First-principles data

## K2SnTe5 (I4/mcm)
r2SCAN results
computed least direct gap: 1.04 eV

## Mn3(BF4)2F4 (C2)
r2SCAN+U results
volume: 13 Å³ per atom

## lithium oxalate (P-1)
HSE06 results
computed least direct gap: 5.39 eV

## LuPaIr2 (Pmc21)
r2SCAN results
density: 16.09 g/cm³
cohesive energy: 7.22 eV/atom
states at Fermi level: 0.665 per eV per atom